Computed values

B3LYP run on Ba₂SrCaTe₄ in P2/m, no. 10 (remark: doubtful: it includes the strain energy of another functional's geometry) finished: energy of mixing from BaSrTe2 and BaCaTe2 in the R-3m structure = 4.732 meV/atom